antipolar orthorhombic (Pbca) Hf0.5Zr0.5O2 with Mn on 3.12% of the cation sites and compensating vacancies on 1.56% of the O sites, stress-free, one quasi-random Zr16Hf15MnO63 cell
functional: DFT (r2SCAN)
remark: not checked against measurements
energy relative to the polar Pca21 phase: -10.3 meV per formula unit

gaseous RhH(PF3)3, name: hydridotris(trifluorophosphine)rhodium
functional: binary-encounter-Bethe (BEB) theory on Hartree-Fock orbitals with an ωB97M-V threshold
remark: not checked against measurements; Hartree-Fock's electronic state may differ from DFT's
peak total electron-impact ionization cross section: 19.8 Å²
electron energy at the peak of the ionization cross section: 108 eV

CH2/Ge(100)-p(2×2), clean surface with buckled dimers, adsorbed without dissociation, 0.78/nm²
functional: HSE06-D3//r2SCAN+rVV10
remark: the same calculation in r2SCAN+rVV10 missed its lab check; at best metastable, as a reacted form is lower in r2SCAN+rVV10
adsorption energy (negative if bound): -3.94 eV

a-In–Ga–Zn–O with cation ratio In:Ga:Zn = 1:4:1, Ga atom (bonded to 6 O; 3.71 Å from the defect) at an O vacancy holding one H (charge +1; as H on metal; the missing O was bonded to 3 Ga; nearest metals Ga at 1.8 Å, Ga at 2.0 Å, Ga at 2.2 Å, Ga at 3.1 Å and Zn at 3.1 Å)
functional: DFT (r2SCAN)
remark: not checked against measurements; a learned potential made the glass; without the cell's charged background, about 0.2 eV higher per unit of positive charge; with the core hole its sign may differ
initial-state Ga 1s binding-energy shift (relative to its element's mean in the defect-free film): -0.44 eV
initial-state Ga 1s binding-energy shift (relative to the same atom without the defect): 0.07 eV

orthorhombic Ca2MgPt2 (Immm), single-crystalline, (001) top surface, in-plane current with I ⟂ [100], specularity parameter p = 0 at all surfaces
functional: r2SCAN + a Boltzmann size-effect model
remark: not checked against measurements; its bulk resistivity comes from a calculation that missed its lab check
square-wire resistivity at 295 K (5 nm wide): 23.9 μΩ cm
square-wire resistivity at 295 K (10 nm wide): 16.5 μΩ cm
square-wire resistivity at 295 K (20 nm wide): 12.5 μΩ cm

the gas-phase dissociative electron attachment e⁻ + Si(CH2tBu)(OMe)3 → Si(OMe)3 + CH2tBu⁻
functional: PBE0-D3(BJ)//ωB97X-D3(BJ)
remark: not checked against measurements
thermochemical threshold energy at 0 K: 3.88 eV

reaction V(CF3)Cl3(g) + e⁻ → VCl3(g) + CF3⁻(g)
functional: B2GP-PLYP-D3(BJ)//ωB97X-D3(BJ)
remark: not checked against measurements
thermochemical threshold energy at 0 K: 0.10 eV

gaseous GeBr, name: bromogermylidyne radical
functional: ωB97M-V//ωB97X-D3(BJ)
Ge 4p share of the extra electron's orbital in the relaxed anion: 92 %
Br 4p share of the extra electron's orbital in the relaxed anion: 7 %
root-mean-square radius of the extra electron's orbital in the relaxed anion: 2.0 Å